Calculated properties

BaTl3InPo3 (space group Fmm2, no. 42) by r2SCAN+rVV10 -> net magnetic moment 0.00 μB per atom